Computed values

[ωB97X-D3(BJ)] the reactant complex of the gas-phase protolysis Ir(NH2)F5 + NH3 → Ir(NH2)2F4 + HF, quartet: scissile Ir–F bond distance = 1.95 Å, Ir-F Mayer bond order (bond broken by the reaction) = 0.63, scissile H–N bond distance = 1.03 Å, H-N Mayer bond order (bond broken by the reaction) = 0.92, iridium–nitrogen distance for the bond that the reaction forms = 3.16 Å, Mayer bond order of the new Ir–N bond made by the reaction = 0.03
[ωB97X-D3(BJ)] the transition state of the gas-phase protolysis Ir(CH3O)F5 + CH3OH → Ir(CH3O)2F4 + HF, quartet path, step 2 of 2: scissile Ir–F bond distance = 2.64 Å, Ir-F Mayer bond order (bond broken by the reaction) = 0.14, scissile H–O bond distance = 1.80 Å, H-O Mayer bond order (bond broken by the reaction) = 0.04, iridium–oxygen distance for the bond that the reaction forms = 2.74 Å, Mayer bond order of the new Ir–O bond made by the reaction = 0.09
[ωB97X-D3(BJ)] prereaction complex for the ligand exchange IrHF5(g) + AlH3(g) → IrH2F4(g) + AlH2F(g), spin-3/2 state: scissile Ir–F bond distance = 2.20 Å, Ir-F Mayer bond order (bond broken by the reaction) = 0.18, scissile Al–H bond distance = 1.67 Å, Al-H Mayer bond order (bond broken by the reaction) = 0.70, iridium–hydrogen distance for the bond that the reaction forms = 3.97 Å, Mayer bond order of the new Ir–H bond made by the reaction = 0.00